Calculated properties

| compound | symmetry | case | theory | remark | Fermi contact hyperfine parameter a of ⁷⁷Se [MHz] | ⁷⁷Se anisotropic HFCC A_dip (A∥ = A_iso + 2A_dip) [MHz] |
|---|---|---|---|---|---|---|
| beta-gallium oxide | C2/m | O-site Se, charge +1, spin 1/2, on the O site with 3 Ga at a mean 1.91 Å, about C1 symmetry, nucleus: Se with 3 Ga at 2.32 to 2.51 Å and 1 O at 2.56 Å, part of the defect and with the most spin | HSE | this charge is never the stable one; the isotropic part lacks core polarization; in a test radical the isotropic part was over 25% off the all-electron value | 290 | 316 |
| diamond cubic silicon | Fd-3m | substitutional Se impurity complexed with a substitutional Sn impurity, charge +1, spin 1/2, about C3v symmetry, nucleus: Se with 3 Si at 2.51 Å and 1 Sn at 2.71 Å, part of the defect, 2.51 Å from the atom with the most spin | r2SCAN on HSE06 geometries | probably depends on the cell's size; the isotropic part lacks core polarization; in a test radical the isotropic part was over 25% off the all-electron value | 1538 | 9.37 |